Simulation summary

r2SCAN predicts that Mo diffusion in bulk Ru (remark: this method missed its lab check) has an E(substitutional Mo) − E(most stable Mo state there) of 0.00 eV and a substitutional molybdenum–ruthenium vacancy pair energy relative to the most stable molybdenum state there of 2.81 eV.